Calculations on F diffusion along the coincidence interface of Rh(111) with bcc Ta(110) (heterointerface cell of 6:5 surface cells at 19.5°, Ta lattice strained to fit by -0.4% and -2.4%) with r2SCAN (remark: this method missed its lab check; an idealized interface; metastable, as the host can rebuild around the defect) yield an E$_{m}$ of the F–vacancy complex on Rh sites, ∥ [1$\bar{2}$1] of 1.46 eV.